DFT results

According to r²SCAN+rVV10, VZn3Pt5 in Imm2 (remark: doubtful: the cell and its end members may not have kept one structure) has an energy of mixing from VZn8 and VPt8 in the I4/mmm structure of -258.3 meV/atom.